| compound | theory | remark | result |
|---|---|---|---|
| In₀.₈₇₅Al₀.₁₂₅P/In₀.₄₃₇₅Ga₀.₅₆₂₅As₀.₂₅P₀.₇₅ on a (110) InP substrate | HSE06+SOC | - | CBO (second layer − the first layer) -0.250 eV; VBO (first layer − the second layer) -0.300 eV; calculated Eg(first layer) 1.54 eV; calculated Eg(second layer) 0.987 eV |
| Si0.03125Ge0.96875/Ge on Ge(001) | HSE06+SOC | - | CBO (second layer − the first layer) 0.00379 eV; VBO (first layer − the second layer) -0.0208 eV; calculated Eg(first layer) 0.733 eV; calculated Eg(second layer) 0.716 eV |
| Mg₀.₁₂₅Zn₀.₈₇₅O/Cd₀.₁₈₇₅Zn₀.₈₁₂₅O on a (101̄0) ZnO substrate | HSE06+SOC | - | CBO (second layer − the first layer) -0.582 eV; calculated Eg(first layer) 2.73 eV; calculated Eg(second layer) 1.95 eV |
| Zn₀.₆₈₇₅Cd₀.₃₁₂₅Se/Zn₀.₈₇₅Mg₀.₁₂₅S₀.₃₁₂₅Se₀.₆₈₇₅ on a (001) Zn₀.₈₇₅Cd₀.₁₂₅Se substrate | HSE06+SOC | - | CBO (second layer − the first layer) 0.367 eV; VBO (first layer − the second layer) 0.255 eV; calculated Eg(first layer) 1.90 eV; calculated Eg(second layer) 2.52 eV |
| In0.625Ga0.375As/In0.125Al0.75Ga0.125As0.875P0.125 on InP(110) | HSE06+SOC | - | CBO (second layer − the first layer) 0.732 eV; VBO (first layer − the second layer) 0.341 eV; calculated Eg(first layer) 0.553 eV; calculated Eg(second layer) 1.63 eV |
| KTa0.25Nb0.75O3/Sr0.5Pb0.5HfO3 on Sr0.5Pb0.5HfO3(001) | a dielectric-dependent hybrid+SOC | this method failed a lab check: barrier for electrons | CBO (second layer − the first layer) 1.96 eV |
| Zn₀.₅₆₂₅Mg₀.₄₃₇₅S/Zn₀.₅Cd₀.₁₂₅Mg₀.₃₇₅S₀.₇₅Se₀.₁₂₅Te₀.₁₂₅ on a (001) GaAs substrate | HSE06+SOC | - | CBO (second layer − the first layer) -0.328 eV; VBO (first layer − the second layer) -0.593 eV; calculated Eg(first layer) 3.58 eV; calculated Eg(second layer) 2.66 eV |
| InAs0.375P0.5625Sb0.0625/In0.125Al0.875Sb on In0.125Al0.875Sb(001) | HSE06+SOC | - | CBO (second layer − the first layer) 1.27 eV; VBO (first layer − the second layer) -0.189 eV; calculated Eg(first layer) 0.412 eV; calculated Eg(second layer) 1.49 eV |
| CaHfO₃/BaSn₀.₇₅Ti₀.₂₅O₃ on a (001) SrHfO₃ substrate | a dielectric-dependent hybrid+SOC | this method failed a lab check: barrier for electrons | CBO (second layer − the first layer) -2.19 eV |
| GaAs/In₀.₈₁₂₅Ga₀.₁₈₇₅P on a (001) GaAs substrate | HSE06+SOC | - | CBO (second layer − the first layer) -0.0841 eV; VBO (first layer − the second layer) 0.344 eV; calculated Eg(first layer) 1.30 eV; calculated Eg(second layer) 1.56 eV |
| GaAs/GaAs₀.₃₇₅P₀.₆₂₅ on a (001) Al₀.₅Ga₀.₅P substrate | HSE06+SOC | - | CBO (second layer − the first layer) 0.0234 eV; VBO (first layer − the second layer) 0.417 eV; calculated Eg(first layer) 1.48 eV; calculated Eg(second layer) 1.92 eV |
| Hg0.125Zn0.8125Mg0.0625Te/In0.125Al0.125Ga0.75Sb on GaSb(110) | HSE06+SOC | this method failed a lab check: barrier for electrons | CBO (second layer − the first layer) -0.304 eV |